Computed values

When ordered Ge₀.₄Si₀.₆ (space group R-3m) is calculated with r2SCAN, the calculated E_gap is 0.76 eV.

We ran GW (G₀W₀@PBE) on magnesium titanate (MgTiO₃) (space group P4mm) (on the lattice of MgHfO3) and found that its calculated E_gap is 4.37 eV. Experimentally, unstrained MgTiO3 (R-3) has a band gap of 3.7 eV (298 K).

We ran r2SCAN+SOC on HfZrTi₂O₈ (space group Pmm2) (+3.6% uniaxial strain along [001]) and found that its calculated E_gap is 2.61 eV.

We ran PBE on ordered Sn₀.₁Si₀.₄Ge₀.₅ (space group R3m) (-0.75% biaxial strain in the (0001) plane) and found that its calculated E_gap is 0.00 eV.